Simulation summary

Calculations on a La2HfN3(10-12) slab (#164) with r²SCAN (remark: on (10−12), N next to Hf, H to Hf and N) yield a kinetic barrier to dissociation of surface-bound NH3 with the r2SCAN meta-GGA of 0.34 eV and a r2SCAN transition-state energy for NH3 dissociation of -0.41 eV.
Calculations on a Ba5Zn3O(001) slab (#123) with r²SCAN (remark: on the BaO side of (001), N next to Ba, H to Ba and O) yield a kinetic barrier to dissociation of surface-bound NH3 with the r2SCAN meta-GGA of 0.24 eV and a r2SCAN transition-state energy for NH3 dissociation of -0.32 eV.
With r²SCAN, we obtain for a Ba4SrGe3(112) slab (#140) (remark: on (112), N next to Ba and Sr, H to Ge and Sr) a kinetic barrier to dissociation of surface-bound NH3 with the r2SCAN meta-GGA of 0.49 eV and a r2SCAN transition-state energy for NH3 dissociation of -0.16 eV.
Calculations on a UHf3C4(010) slab (#65) with r²SCAN (remark: on the HfC side of (010), N next to Hf, H to C and Hf) yield a kinetic barrier to dissociation of surface-bound NH3 with the r2SCAN meta-GGA of 0.73 eV and a r2SCAN transition-state energy for NH3 dissociation of -0.28 eV.
With r²SCAN, we obtain for an antiperovskite Sr3PbO(110) slab (remark: on (110), N next to Sr, H to O and Sr) a kinetic barrier to dissociation of surface-bound NH3 with the r2SCAN meta-GGA of 0.17 eV and a r2SCAN transition-state energy for NH3 dissociation of -0.47 eV.
With r²SCAN, we obtain for a Ca2ZnAl(011) slab (#26) (remark: on the second side of (011), N next to Ca, H to Al and Ca) a kinetic barrier to dissociation of surface-bound NH3 with the r2SCAN meta-GGA of 0.73 eV, a r2SCAN transition-state energy for NH3 dissociation of -0.14 eV and a DFT-r2SCAN energy of side-by-side NH3 dissociation products of -1.83 eV.
Calculations on a Ba6ZnSnO2(011) slab (#38) with r²SCAN (remark: on the first side of (011), N next to Ba, H to Ba and O) yield a kinetic barrier to dissociation of surface-bound NH3 with the r2SCAN meta-GGA of 0.40 eV and a r2SCAN transition-state energy for NH3 dissociation of -0.25 eV.
Calculations on a Ba3ZnO(100) slab (#140) with r²SCAN (remark: on (100), N next to Ba, H to Ba and O) yield a kinetic barrier to dissociation of surface-bound NH3 with the r2SCAN meta-GGA of 0.33 eV.
Calculations on a Ba4GeO3(103) slab (#11) with r²SCAN (remark: on (103), nearest to O) yield a kinetic barrier to dissociation of surface-bound NH3 with the r2SCAN meta-GGA of 0.45 eV, a r2SCAN transition-state energy for NH3 dissociation of -0.35 eV and a DFT-r2SCAN energy of side-by-side NH3 dissociation products of -0.62 eV.
Calculations on the (011) surface of Yb2NiZnSn2 (Pmc21) with r²SCAN (remark: on the Yb2NiSn side of (011), N next to Yb, H to Ni and Yb) yield a kinetic barrier to dissociation of surface-bound NH3 with the r2SCAN meta-GGA of 0.70 eV, a r2SCAN transition-state energy for NH3 dissociation of -0.28 eV and a DFT-r2SCAN energy of side-by-side NH3 dissociation products of -1.35 eV.
Calculations on a TiFe14Co26Ni4Cu2Ga16Ge(001) slab (#6) with r²SCAN (remark: on the TiNi2Cu2Ga2Ge side of (001), N next to Ti, H to Ni and Ti) yield a kinetic barrier to dissociation of surface-bound NH3 with the r2SCAN meta-GGA of 0.96 eV and a r2SCAN transition-state energy for NH3 dissociation of -0.23 eV.
Calculations on an Y4GaTe3(100) slab (#217) with r²SCAN (remark: on (100), N next to Y, H to Ga and Y) yield a kinetic barrier to dissociation of surface-bound NH3 with the r2SCAN meta-GGA of 1.05 eV, a r2SCAN transition-state energy for NH3 dissociation of -0.05 eV and a DFT-r2SCAN energy of side-by-side NH3 dissociation products of -0.94 eV.
With r²SCAN, we obtain for a W2Mn4Si5(011) slab (#72) (remark: on (011), N next to W, H to Mn and Si) a kinetic barrier to dissociation of surface-bound NH3 with the r2SCAN meta-GGA of 1.40 eV and a r2SCAN transition-state energy for NH3 dissociation of -0.07 eV.
With r²SCAN, we obtain for a Th3Ni3Sb4(110) slab (#220) (remark: on (110), nearest to Ni and Th) a kinetic barrier to dissociation of surface-bound NH3 with the r2SCAN meta-GGA of 0.82 eV and a r2SCAN transition-state energy for NH3 dissociation of -0.37 eV.
With r²SCAN, we obtain for a VNi14Si(101) slab (#123) (remark: on the VNi7 side of (101), N next to V, H to Ni and V) a kinetic barrier to dissociation of surface-bound NH3 with the r2SCAN meta-GGA of 0.90 eV and a r2SCAN transition-state energy for NH3 dissociation of -0.31 eV.
With r²SCAN, we obtain for a Nd5NSe4(10-1) slab (#12) (remark: on (10−1), N next to Nd, H to N and Nd) a kinetic barrier to dissociation of surface-bound NH3 with the r2SCAN meta-GGA of 0.55 eV and a r2SCAN transition-state energy for NH3 dissociation of -0.31 eV.